Computed values

| crystal | symmetry | system | observed | method | result |
|---|---|---|---|---|---|
| AgBiF$_7$ | Imma, no. 74 | - | - | r2SCAN+rVV10 | total magnetic moment per atom 0.00 μB per atom |
| BeB4 | Pnnm | no spin | - | GGA-PBE | bulk modulus K 211 GPa |
| Rb$_2$CuInBr$_6$ | I4/m, no. 87 | - | - | r2SCAN+rVV10 | ΔH$_f$ -1.28 eV/atom |
| BaSi$_3$P$_2$S$_4$ | P1, no. 1 | - | - | HSE06 | calculated E$_g$^dir 2.43 eV |
| Y$_2$VMoO$_7$ | Imma, no. 74 | - | - | r2SCAN+U | volumetric mass density 5.54 g/cm3; energy above the lowest-energy combination of other phases 26 meV atom⁻¹; N(E$_F$) 0.03 per eV per atom |
| Rb$_2$NiSb$_2$ | Cmcm, no. 63 | - | - | r²SCAN | calculated band gap 0.40 eV |
| Ca2RhAu | Fm-3m | - | - | r²SCAN | ΔH$_f$ -0.55 eV/atom |
| Ni4MnO5 | R-3m | - | - | r2SCAN+U | ΔH$_f$ -1.38 eV/atom |
| LiCdI$_3$ | R3m, no. 160 | - | - | r2SCAN+rVV10 | volumetric mass density 4.85 g/cm3; energy above the lowest-energy combination of other phases 45 meV atom⁻¹; energy of cohesion 2.39 eV/atom |
| Sc$_4$SiTe$_2$ | I4/mcm, no. 140 | - | - | GGA-PBE | volumetric mass density 4.77 g/cm3; energy above the lowest-energy combination of other phases 83 meV atom⁻¹; energy of cohesion 4.58 eV/atom; N(E$_F$) 1.12 per eV per atom |
| LiNbO3-type magnesium metastannate | - | - | - | HSE06 | calculated E$_g$^dir 4.36 eV; volumetric mass density 5.73 g/cm3 |
| Gd2Yb5O8 | Cmmm | - | - | r²SCAN | maximum atomic magnetic moment μ$_{max}$ 6.83 Bohr magnetons; net magnetization 0.00 T; spin polarization ratio at the Fermi energy (absolute value) 37 %; energy advantage of parallel spin alignment over the best alternative arrangement -1 meV per magnetic atom |
| ScHS | P63/mmc | - | - | DD-r2SCANH | DD-r2SCANH minimum direct gap minus fundamental gap 0.00 eV |
| W$_2$AlSi$_3$ | P4mm, no. 99 | - | - | r²SCAN | bulk modulus K 217 GPa |
| La$_3$Fe$_2$O$_{10}$ | C2/m, no. 12 | - | - | GGA-PBE | volumetric mass density 5.84 g/cm3; energy above the lowest-energy combination of other phases 26 meV atom⁻¹; energy of cohesion 5.83 eV/atom; N(E$_F$) 0.46 per eV per atom |
| Sr3SbBr3 | R-3c | - | - | HSEsol | volume per atom 33.4 Å³ per atom |
| Na$_2$CoGeO$_4$ | P2/c, no. 13 | - | Na2CoGeO4 (phase not stated): ordered moment = 3 μB (for Co, 1.2 K) | r2SCAN+U | maximum atomic magnetic moment μ$_{max}$ 2.61 Bohr magnetons; net magnetization 0.00 T; energy advantage of parallel spin alignment over the best alternative arrangement -2 meV per magnetic atom |
| CdI2-type VI2 | P-3m1 | - | - | r²SCAN | volume per atom 34.1 Å³ per atom |
| ordered Ac$_2$Te$_{2.5}$Se$_{0.5}$ | P2$_1$/m, no. 11 | - | - | HSE06 | calculated E$_g$^dir 1.01 eV |
| V$_6$IrPt | Pm-3, no. 200 | - | - | r²SCAN | ΔH$_f$ -0.52 eV/atom |
| Na5Re3O12 | R-3 | - | - | r²SCAN | volume per atom 11.6 Å³ per atom |
| Cs4Al3F13 | P4/mmm | - | - | HSE06 | calculated E$_g$^dir 8.11 eV |
| V$_2$O$_3$F$_3$ | Pm, no. 6 | - | - | r2SCAN+U+rVV10 | total magnetic moment per atom 0.00 μB per atom |
| Tl$_2$ThUO$_6$ | Fm-3m, no. 225 | - | - | r2SCAN+U | volumetric mass density 9.45 g/cm3; energy above the lowest-energy combination of other phases 72 meV atom⁻¹ |